Formula	Space group	Theory	Remark	Result
orthorhombic La$_{3}$Ir$_{2}$Cu$_{2}$Ge$_{4}$	Immm, No. 71	DFT-r2SCAN	-	mean imaginary part of the interband dielectric function from 800 to 2500 nm 21
trigonal Sc$_{2}$Ir$_{3}$Zn	P$\bar{3}$m1, No. 164	DFT-r2SCAN	metallic, and in good metals electrons carry most of the heat	electronic thermal conductivity at 300 K from the Wiedemann–Franz law (PBEsol) 160 W/(m·K); Pugh's ductility index (B/G) 2.41; speed of sound (longitudinal) 4.75 km/s; transverse sound velocity 2.45 km/s; mean sound velocity v$_{m}$ 2.75 km/s; θ$_{D}$ 328 K; minimum lattice thermal conductivity κ$_{min}$ 0.86 W/(m·K)
rhombohedral MnHf$_{3}$Te$_{8}$	R$\bar{3}$m, No. 166	r2SCAN+rVV10	-	maximum ρλ over the transport axes 105 ×10⁻¹⁶ Ω m²; current spin polarisation P 29 %
GaIrSe3	P21/m	r2SCAN+rVV10	-	bandgap pressure coefficient α$_{P}$ -35.5 meV/GPa; calculated volume deformation potential of the band gap a$_{V}$ 1.03 eV; calculated direct-gap volume deformation potential a$_{V}$ 0.56 eV; bulk modulus B 29.0 GPa
triclinic Sr$_{5}$Ti$_{2}$N$_{6}$	P$\bar{1}$, No. 2	DFT-r2SCAN	-	Pugh's ductility index (B/G) 1.91; speed of sound (longitudinal) 5.48 km/s; transverse sound velocity 3.04 km/s; mean sound velocity v$_{m}$ 3.39 km/s; θ$_{D}$ 388 K; minimum lattice thermal conductivity κ$_{min}$ 0.95 W/(m·K)
BiK2Rb	Fm-3m, no. 225	r2SCAN with spin–orbit coupling	-	r2SCAN band gap with spin-orbit coupling 0.46 eV
orthorhombic Cu$_{2}$ZnAl	Pmm2, No. 25	DFT-r2SCAN	-	calculated electronic band gap 0.00 eV
monoclinic K$_{2}$Pb$_{2}$Se$_{2}$S	C2/m, No. 12	r2SCAN+rVV10	-	hole effective mass along a direction 20° from [101] 0.24 m₀; b-axis hole mass m$_{h}$,b 1.6 m₀; hole effective mass along a direction 18° from [10$\bar{1}$] 3.4 m₀
CrCo5	Amm2	DFT-r2SCAN	-	ΔE$_{f}$ 0.17 eV per atom
cubic MgPdAuIn	F$\bar{4}$3m, No. 216	DFT-r2SCAN	-	Im ε$_{inter}$ at ħω = 0.5 eV 53; Im ε$_{inter}$ at ħω = 0.75 eV 24; Im ε$_{inter}$ at ħω = 1 eV 7.5; Im ε$_{inter}$ at ħω = 1.25 eV 3.6; Im ε$_{inter}$ at ħω = 1.5 eV 2.1; Im ε$_{inter}$ at ħω = 2 eV 3.7
orthorhombic CaLaAgS$_{3}$	Cmcm, No. 63	r2SCAN with spin–orbit coupling	-	valence-band spin splitting 0.00 meV; valence-band spin-splitting coefficient α 0.00 eV Å; energy separation of the spin-split conduction bands 0.00 meV; CB spin-splitting coefficient α 0.00 eV Å
trigonal K$_{3}$Ag$_{2}$PdF$_{9}$	P$\bar{3}$m1, No. 164	DFT-r2SCAN	-	average Bader volume per K atom 20.7 Å³; average Bader volume per Ag atom 15.8 Å³; average Bader volume per Pd atom 11.8 Å³; average Bader volume per F atom 15.2 Å³
MgNi4P3	P4/mmm	DFT-r2SCAN	-	lightness (L*) 67; a* value 9; color parameter b* -6; C* 11
tetragonal ZrTi$_{2}$AuO	P4/mmm, No. 123	DFT-r2SCAN	-	V$_{zz}$(Zr) 2.16 ×10²¹ V/m²; Zr-site field-gradient asymmetry parameter 0.00; Zr NQCC (absolute value) 9.18 MHz; highest pure quadrupole resonance frequency of zirconium 2.75 MHz; V$_{zz}$(Ti) -1.36 ×10²¹ V/m²; Ti-site field-gradient asymmetry parameter 0.55
tetragonal CaY$_{2}$CBi	P4/mmm, No. 123	DFT-r2SCAN	-	average QTAIM charge of Ca 1.32 e; average QTAIM charge of Y 1.57 e; average QTAIM charge of C -2.38 e; average QTAIM charge of Bi -2.08 e
Ba3Ru2O7	I4/mmm	DFT-r2SCAN	metallic, and in good metals electrons carry most of the heat	Pugh's ductility index (B/G) 1.97; speed of sound (longitudinal) 5.68 km/s; transverse sound velocity 3.13 km/s; mean sound velocity v$_{m}$ 3.48 km/s; θ$_{D}$ 427 K; minimum lattice thermal conductivity κ$_{min}$ 1.1 W/(m·K)